Calculated properties

When brannerite-type MgV$_2$O$_6$ is calculated with r2SCAN meta-GGA, the m$_e$* is 3.60 m₀.

We ran r2SCAN meta-GGA on CuInSiS4 in I-4 and found that its mean Cu Bader volume is 14.1 Å3, its mean In Bader volume is 18.6 Å3, its mean Si Bader volume is 5.8 Å3 and its mean S Bader volume is 28.5 Å3.

When Ga$_3$Bi in Pm$\bar{3}$m is calculated with r2SCAN meta-GGA, the small-sphere absorption in water over the 400–700 nm range is 6.5 μm²/μm³ and the small-sphere absorption in water over the 700–1350 nm range is 0.98 μm²/μm³.

When Co$_4$Ni in I4/m is calculated with r2SCAN meta-GGA, the plasma frequency ω$_p$ is 6.85 eV, the RMS Fermi velocity is 4.61 ×10⁵ m/s, the ρλ is 6.90 ×10⁻¹⁶ Ω m², the min. plasma freq. is 6.79 eV, the largest intraband plasma frequency is 6.97 eV and the resistivity–mean free path product along the best axis is 6.20 ×10⁻¹⁶ Ω m².